DFT results

PET-OMat-S (machine-learned potential) predicts that AgCdAlSe3 (Cm) has a lowest optical phonon frequency at Γ (imaginary shown as negative) of 33.32 cm-1. BEEF-vdW gives Cs2Pb2I2Cl3Br (Amm2) (remark: doubtful: the cell and its end members may not have kept one structure) a mixing energy relative to Cs$_2$Pb$_2$Cl$_5$Br and Cs$_2$Pb$_2$I$_5$Br in the Amm2 structure of 5.979 meV/atom.